Computed values

| crystal | case | theory | remark | solute segregation energy from its most stable site in bulk Ru to the most favourable segregation site (negative for exothermic segregation) [eV] |
|---|---|---|---|---|
| Cl at the Σ7 (0001) twist grain boundary in hcp Ru | 0.75 solute atoms per nm² | DFT-r2SCAN | this method missed its lab check | -1.30 |